First-principles data

[one-shot HSE06 on r2SCAN+rVV10 orbitals and geometries] M-phase (P21/c) HfO2 (111) film with 5 layers of metal ions and vacuum on both sides, 49 Å² surface cell, 4 HF added to each of the top and bottom faces (remark: not checked against measurements; sensitive to the arrangement of H): shift in bulk-based ionization potential from the bare-slab value (averaged over both surfaces) = 0.48 eV
[one-shot HSE06 on r2SCAN+rVV10 orbitals and geometries] M-phase (P21/c) Hf0.5Zr0.5O2 (100) film with 6 layers of metal ions and vacuum on both sides, Hf planes alternating with Zr planes, NH3 coverage: 1 per 27 Å² cell on each face (remark: not checked against measurements; sensitive to the arrangement of H): shift in bulk-based ionization potential from the bare-slab value (averaged over both surfaces) = -2.00 eV
[one-shot HSE06 on r2SCAN+rVV10 orbitals and geometries] freestanding (101)-oriented ZrO2 thin film 8 cation layers thick, cut from the ferroelectric orthorhombic Pca2_1 phase, polar axis along c, 1 H2O adsorbed on each surface per 37 Å² cell (remark: not checked against measurements; it may have no barrier to the lower form; sensitive to the arrangement of H; only metastable): shift in bulk-based ionization potential from the bare-slab value (averaged over both surfaces) = 0.29 eV